Computed values

Formula  Space group  Method  Result
MnBi₄S₇  C2/m  DFT (r2SCAN)  mean electron effective mass 0.26 electron masses
AuPaBr6  P-1  hybrid DFT (HSE06)  calculated band gap 2.71 eV
Zr4GaC2P  P-6m2  DFT (r2SCAN)  states at the Fermi level 0.34 per eV per atom
NpIn₂RbBr₆  R3  r2SCAN+U  other spins edge below the valence band top 0.27 eV; other spins edge above the conduction band bottom 0.58 eV
CrMn2Zn  Fm-3m  DFT (r2SCAN)  net magnetic moment 1.01 μB per atom
Th₂CCl₃  C2/m  r2SCAN+rVV10  volume 25.6 Å³ per atom
AlAu₆Zr  C2/m  DFT (r2SCAN)  permittivity at 633 nm (ε1) -6.7; permittivity at 633 nm (ε2) 23
Mo₃VTa  Cmcm  DFT (r2SCAN)  permittivity at 633 nm (ε1) -1.8; permittivity at 633 nm (ε2) 29